Calculated properties

RhNiSrGe$_{2}$ (space group I-4m2, no. 119) by r²SCAN -> net magnetization 0.00 μ_B/atom
PuLaN$_{2}$ (space group R-3m, no. 166) by r²SCAN -> net magnetization 0.00 μ_B/atom
Sr3SnN (space group Pm-3m) by r2SCAN+rVV10 -> net magnetization 0.08 μ_B/atom
Ga$_{2}$PtCo (space group P4/mmm, no. 123) by r²SCAN -> net magnetization 0.26 μ_B/atom
Sc$_{3}$MnAg$_{3}$S$_{8}$ (space group R-3m, no. 166) by r²SCAN -> net magnetization 0.00 μ_B/atom
Pu$_{2}$Na$_{2}$O$_{7}$ (space group C2/m, no. 12) by r2SCAN+U -> net magnetization 0.00 μ_B/atom
UPbNa$_{2}$S$_{4}$ (space group P2/m, no. 10) by r²SCAN -> net magnetization 0.00 μ_B/atom
NpMnNa$_{2}$Se$_{4}$ (space group P2/m, no. 10) by r²SCAN -> net magnetization 0.00 μ_B/atom
GaRuFe$_{2}$ (space group P4/mmm, no. 123) by r²SCAN -> net magnetization 1.63 μ_B/atom
V$_{4}$Mn$_{3}$CaO$_{12}$ (space group C2/m, no. 12) by r2SCAN+U -> net magnetization 0.95 μ_B/atom
GaCaSr$_{3}$ (space group P4$_{2}$/mnm, no. 136) by r²SCAN -> net magnetization 0.01 μ_B/atom
AlFeB (space group Pmma, no. 51) by r²SCAN -> net magnetization 0.22 μ_B/atom
Cu$_{4}$Ce$_{4}$Cs$_{2}$S$_{9}$ (space group C2/m, no. 12) by r²SCAN -> net magnetization 0.21 μ_B/atom
Ti$_{2}$NpNa$_{2}$S$_{6}$ (space group C2/m, no. 12) by r²SCAN -> net magnetization 0.45 μ_B/atom
RuMnLaCaO$_{6}$ (space group Pc, no. 7) by r2SCAN+U -> net magnetization 0.20 μ_B/atom
AuYb$_{3}$O$_{6}$ (space group P-1, no. 2) by r²SCAN -> net magnetization 0.00 μ_B/atom